First-principles data

HfNbTi<sub>2</sub>O<sub>8</sub> (space group Pm), under +3.6% shear between [100] and [010] by RPBE => largest local spin magnetic moment μ$_{spin}$ 0.301 μB
orthorhombic BPS$_4$ (space group I222), +3.6% biaxial strain in the (001) plane by PBEsol+D3(BJ) (remark: without LO-TO splitting) => top zone-centre optical mode 711 cm⁻¹
monoclinic LuCsS$_2$O$_8$ (space group C2/m), +1.5% biaxial strain in the (100) plane by GGA-PBE => longest Cs–X distance (X = first-shell neighbor) 3.700 angstrom, (100) out-of-plane strain -0.793 %
monoclinic Al$_3$GaIn$_2$N$_6$ (space group Cm), -0.75% biaxial strain in the (001) plane by GGA-PBEsol => cell volume per atom 12.0 Å³/atom
trigonal ordered MoS$_{0.5}$SeTe$_{0.5}$ (space group P3m1), -2.25% uniaxial strain along [0001], other dimensions held by GW (G0W0@PBE) => calculated bandgap energy 0.73 eV
orthorhombic GaIn$_2$Te$_2$Se (space group Immm), at 2 GPa by r2SCAN+D4 => DOS within ~0.2 eV of E$_F$ 0.332 states/eV per atom
trigonal CuCo (space group P$\bar{3}$m1) by GGA-PBE => ΔH$_f$ 0.06 eV/atom
trigonal TiZrNbO$_6$ (space group P3m1) by r²SCAN => magnetic moment 0.11 μB/atom
PbSiGe6 (space group Amm2), +1.6% uniaxial strain along [010] by GFN1-xTB (tight binding) => strain energy per atom 1.415 meV atom⁻¹, σ (uniaxial, tension positive) 1.038 GPa
monoclinic Cu$_2$IrNiCo$_4$ (space group P2/m) by GGA-PBE => magnetic moment 0.94 μB/atom
MgPbO2 (space group P4/nmm), -0.8% uniaxial strain along [001] by HSE06@PBE => calculated bandgap energy 2.84 eV
orthorhombic Sn$_8$AuPd (space group C222), +1.6% biaxial strain in the (010) plane by rSCAN => calculated bandgap energy 0.00 eV
tetragonal Al$_2$YLuO$_6$ (space group P4/mmm) by MACE-MPA-0 (machine-learned potential) (remark: without LO-TO splitting) => top zone-centre optical mode 807 cm⁻¹
orthorhombic AlGa$_2$NAs$_2$ (space group Imm2) by PBE+D4 => cell volume per atom 18.2 Å³/atom
trigonal ordered Cd$_{0.5}$Zn$_{0.5}$S$_{0.5}$Se$_{0.5}$ (space group P3m1), -3.6% uniaxial strain along [0001], other dimensions held by DFT-LDA => mean distance to the closest neighbouring atom 2.372 angstrom, shortest Zn nearest-neighbour distance 2.264 angstrom, longest Zn–X distance (X = first-shell neighbor) 2.416 angstrom
rhombohedral ordered ScIn$_{0.5}$Ga$_{0.5}$O$_3$ (space group R3) by r2SCAN+rVV10 (remark: doubtful: it includes the strain energy of another functional's geometry) => ΔH$_f$ -2.94 eV/atom